DFT results

| crystal | space group | case | method | remark | formation energy [eV] |
|---|---|---|---|---|---|
| kyanite (Al2SiO5) | - | Vac_O^0 center (site 5 of 10), relative to the pure elements, supercell of 32 atoms | MACE-MPA-0 (machine-learned potential) | - | 7.4 |
| YGa3 | #194 | Vac_Y^0 center, 24-atom host supercell, Ga-rich regime | PBE | doubtful: it includes the strain energy of another functional's geometry | 0.5 |
| ScAl5N6 | #8 | Vac_N^0 center (site 2 of 6), relative to the pure elements, supercell of 36 atoms | PBE | doubtful: it includes the strain energy of another functional's geometry | 4.4 |
| MgZn5O6 | #157 | Vac_Zn^0 center (site 1 of 2), relative to the pure elements, supercell of 36 atoms | MACE-MPA-0 (machine-learned potential) | - | 4.2 |
| Al2PAs | R3m | neutral As interstitial, 52-atom cell, from the pure elements | LDA | - | 3.1 |
| Be3CdS2Te2 | #160 | Cd_Te^0 center (site 1 of 2), relative to the pure elements, supercell of 32 atoms | PBE | - | 3.9 |
| SnSiS2Se2 | #6 | Vac_S^0 center (next to 1 Si and 2 Sn), relative to the pure elements, supercell of 24 atoms | SevenNet-l3i5+D3(BJ) (machine-learned potential) | - | 1.0 |
| CoAl | #198 | Al_Co^0 center, 32-atom host supercell, Al-rich regime | r2SCAN | doubtful: it includes the strain energy of another functional's geometry | -1.2 |
| GeBiSbTe4 | R3m | neutral Bi vacancy, 28-atom cell, from the pure elements | SevenNet-0 (machine-learned potential) | doubtful: it includes the strain energy of another functional's geometry | 1.2 |
| GeSi5N8 | #6 | Vac_Si^0 center (site 2 of 5), relative to the pure elements, supercell of 28 atoms | SevenNet-0 (machine-learned potential) | - | 11.0 |
| Mg5Au | #155 | Vac_Mg^0 center (next to 2 Au and 10 Mg), 24-atom host supercell, Mg-rich regime | PBE | - | 0.7 |
| MgCuO2 | I41/amd | neutral Mg vacancy, 32-atom cell, from the pure elements | PBE | doubtful: it includes the strain energy of another functional's geometry | 5.5 |
| Ge3Si3N8 | #146 | Vac_N^0 center (next to 1 Ge and 2 Si), relative to the pure elements, supercell of 28 atoms | PET-OMat-S (machine-learned potential) | - | 3.6 |
| NaPSe2 | #12 | Vac_Se^0 center (5-fold site), relative to the pure elements, supercell of 32 atoms | PBEsol | doubtful: it includes the strain energy of another functional's geometry | 1.9 |
| B6P | #166 | B_P^0 center, 28-atom host supercell, P-rich regime | MACE-MPA-0 (machine-learned potential) | - | 1.9 |
| SiSn | #44 | Vac_Si^0 center (site 1 of 3), 30-atom host supercell, Si-rich regime | PET-MAD-S 1.6 (machine-learned potential) | - | 2.1 |
| YScN2 | #156 | Li_i^0 center, relative to the pure elements, supercell of 36 atoms | vdW-DF-C09 | doubtful: it includes the strain energy of another functional's geometry | 1.8 |
| PtPdSi | #119 | O_i^0 center, referenced to the elemental phases, 24 atoms per supercell, biaxial ε_∥ = +3% in (001) | SevenNet-0 (machine-learned potential) | - | 0.4 |
| Hf2GaSb3 | #115 | Vac_Sb^0 center (8-fold site), relative to the pure elements, supercell of 24 atoms | PET-OMat-S (machine-learned potential) | - | 2.0 |
| InGaZnO4 | #160 | Ga_Zn^0 center, relative to the pure elements, supercell of 28 atoms | PBEsol | - | -0.3 |
| 2H-TaS2 | P63/mmc | neutral S vacancy, 24-atom cell, Ta-rich | MACE-MPA-0 (machine-learned potential) | doubtful: it includes the strain energy of another functional's geometry | 0.9 |
| defect chalcopyrite CdGa2Te4 | #82 | Te_Ga^0 center (site 2 of 2), relative to the pure elements, supercell of 35 atoms | PBEsol | doubtful: it includes the strain energy of another functional's geometry | 2.2 |
| NaCrSe2 | #166 | Vac_Cr^0 center, relative to the pure elements, supercell of 28 atoms | r²SCAN+rVV10 | doubtful: it includes the strain energy of another functional's geometry | 4.4 |
| w-InN | - | Vac_In^0 center, 36-atom host supercell, N-rich regime | MACE-MPA-0 (machine-learned potential) | - | 4.5 |
| Ga5P4As | #8 | As_P^0 center (site 3 of 4), relative to the pure elements, supercell of 30 atoms | PBEsol | - | 0.2 |
| InGa3P3As | P3m1 | neutral P vacancy (next to 1 Ga and 3 In), 32-atom cell, from the pure elements | PBEsol | - | 2.1 |
| GaAl3O6 | R3 | neutral Ga vacancy, 40-atom cell, from the pure elements | PBEsol | doubtful: it includes the strain energy of another functional's geometry | 9.1 |
| SnSi5Ge6 | #6 | Ge_i^0 center, relative to the pure elements, supercell of 24 atoms | MACE-MPA-0 (machine-learned potential) | - | 2.5 |
| GaIn2P2As | #156 | Vac_P^0 center (next to 1 Ga and 3 In), relative to the pure elements, supercell of 24 atoms | SevenNet-0 (machine-learned potential) | - | 1.8 |
| TaNb2N3 | #187 | Nb_Ta^0 center, relative to the pure elements, supercell of 24 atoms | MACE-MPA-0 (machine-learned potential) | - | 0.0 |
| HfZr2Ti2N5 | #8 | Ti_Zr^0 center (site 2 of 2), relative to the pure elements, supercell of 30 atoms | PBE | doubtful: it includes the strain energy of another functional's geometry | 0.1 |
| TiSiC2 | P63mc | neutral H interstitial, 32-atom cell, from the pure elements | PBEsol | doubtful: it includes the strain energy of another functional's geometry | 0.4 |